When Mg6Ir2Au (P-3m1, #164) is calculated with HSEsol, the volume is 16.5 Å3/atom.